Computed values

When ordered Zn₀.₅Cd₀.₅Te (R3m) is calculated with r²SCAN, the CBM effective mass is 0.10 m_0.
We ran WC on PdAuSb₂ (P3̄m1) (at 2 GPa) and found that its Debye temperature from elastic wave velocities is 169.2 K.
We ran TASK on C₄H₈N₁₀O₈ (P1̄) (at 3 GPa) and found that its calculated smallest valence-to-conduction band gap at the same k-point is 3.139 eV.
We ran B3PW91 on Pb₂Hg₂ZnTe₅ (I4̄m2) (with the lattice vectors of Cd₂Hg₂ZnTe₅) and found that its calculated band gap Eg is 1.43 eV.